First-principles data

When Zn diffusing interstitially in aluminium oxide (Al2O3) (θ-phase, neutral charge state) is calculated with r²SCAN (remark: this method missed its lab check), the migration energy Em parallel to [0 1 0] is 0.48 eV.
When a (10-10)-oriented AlCoY3S7 surface (P63, no. 173) (top layer S, then S and Y) is calculated with r²SCAN, the S surface-atom displacement along the outward normal, referenced to the slab center is -0.27 Å.
We ran r²SCAN on a (0001)-oriented Sn2AuPd3La2 surface (P3m1, no. 156) (top layer half a plane of Au, then La) and found that its work function φ is 3.1 eV.
We ran r²SCAN on a vacant O site paired with Sn-site Ta (VO–TaSn) in rutile stannic oxide (P42/mnm, no. 136) and found that its E_bind ((Ta_Sn–Vac_O)[3+] from Ta_Sn[+] + Vac_O[2+], energy released on pairing) is -0.75 eV and its E_bind ((Ta_Sn–Vac_O)[+] from Ta_Sn[+] + Vac_O[0], energy released on pairing) is -0.46 eV.